compound  symmetry  case  experimental value  method  remark  surface energy [J/m²]
barite (BaSO4)  -  (001) face, slab thickness = 3.6 Å  -  r2SCAN  -  0.42
Sr3ZnIn  Cmcm, #63  (001) face, slab thickness = 8.5 Å  -  r2SCAN+D3(BJ)-ATM+SOC  doubtful: it includes the strain energy of another functional's geometry  0.61
hexagonal close-packed Ti  -  (10-11) face, slab thickness = 11.0 Å  Ti (P63/mmc): mean surface energy 1.7 J/m²  PBEsol  -  2.12
PtPd6Ag2  C2/m  (100) surface, 4.1 Å film  -  EAM (force field)  -  1.61
InBr2  Pnna, #52  (001) face, slab thickness = 15.5 Å  -  PET-MAD-S 1.6 (machine-learned potential)  -  0.06
VCo8  I4/mmm, #139  (110) face, slab thickness = 20.9 Å  -  r2SCAN  doubtful  2.47
Fe2Pt4Ni3  C2/m, #12  (110) face, slab thickness = 10.2 Å  -  EAM (force field)  -  2.65
MgPtCuIn  F-43m, #216  (110) face, slab thickness = 11.2 Å  -  LDA  doubtful: it includes the strain energy of another functional's geometry  1.17
low-cristobalite BeF2  -  (001) face, slab thickness = 9.9 Å  -  WC  doubtful: it includes the strain energy of another functional's geometry  1.02
CoAuCu4Sn6  C2/m, #12  (100) face, slab thickness = 6.2 Å  -  SG4  doubtful: it includes the strain energy of another functional's geometry  1.16
Ca2MgAu  P4/mmm, #123  (110) face, slab thickness = 10.2 Å  -  r2SCAN+SOC  -  0.65
KAu3Sn3  Pmmn  (010) surface, 11.5 Å film  -  optB86b-vdW  doubtful: it includes the strain energy of another functional's geometry  0.69
Sc7Ge2Te2  Imm2, #44  (010) face, slab thickness = 13.7 Å  -  PET-OMat-S (machine-learned potential)  -  1.34
Sc3RuCo2Sn3  P-62m, #189  (10-10) face, slab thickness = 6.4 Å  -  PET-OMat-S (machine-learned potential)  -  1.40
PuSi  Pnma, #62  (001) face, slab thickness = 5.6 Å  -  r2SCAN  doubtful: it includes the strain energy of another functional's geometry  1.33
Pt2NiAl4  R-3m, #166  (10-10) face, slab thickness = 3.6 Å  -  PBEsol  -  1.88
V4Al5  I4/mmm, #139  (001) face, slab thickness = 5.3 Å  -  PET-OMat-S (machine-learned potential)  -  1.78
MoCoNi2Si5  I-4m2, #119  (100) face, slab thickness = 3.8 Å  -  LDA  doubtful: it includes the strain energy of another functional's geometry  1.98
Fe2PtNi  I4/mmm, #139  (100) face, slab thickness = 3.6 Å  -  r2SCAN  -  2.34
Co3PtCu3  R3m, #160  (11-20) face, slab thickness = 5.1 Å  -  MACE-MPA-0 (machine-learned potential)  -  1.74
Fr5HF4  I4/m  (001) surface, 6.1 Å film  -  PET-MAD-S 1.6 (machine-learned potential)  -  0.05
Ti2Rh3  I4/mmm  (001) surface, 14.9 Å film  -  r2SCAN  -  1.72
CuPS  Pnma, #62  (010) face, slab thickness = 7.1 Å  -  r2SCAN  -  0.54
HfAgGe2  P4/nmm, #129  (100) face, slab thickness = 7.7 Å  -  rev-vdW-DF2  doubtful: it includes the strain energy of another functional's geometry  1.66
Mo2C  Pbcn  (110) surface, 11.1 Å film  -  r2SCAN+SOC  doubtful: it includes the strain energy of another functional's geometry  2.99
IrCu  C2/m, #12  (100) face, slab thickness = 4.3 Å  -  r2SCAN+SOC  -  1.92
Mn3Pd7  C2/m, #12  (100) face, slab thickness = 20.3 Å  -  MACE-MPA-0 (machine-learned potential)  not the ground state  1.48
MgScGa  F-43m, #216  (110) face, slab thickness = 6.8 Å  -  r2SCAN  -  1.18
WAlO4  P21/c, #14  (010) face, slab thickness = 9.0 Å  -  PET-MAD-S 1.6 (machine-learned potential)  -  1.23
NbCo  P63/mmc  (10-10) surface, 12.9 Å film  -  HSE06  doubtful: it includes the strain energy of another functional's geometry  2.83
ullmannite-type IrBiTe  -  (001) face, slab thickness = 6.5 Å  -  PET-MAD-S 1.6 (machine-learned potential)  -  0.94
WMoGe2  P-6m2  (11-20) surface, 7.9 Å film  -  optB88-vdW  doubtful: it includes the strain energy of another functional's geometry  1.95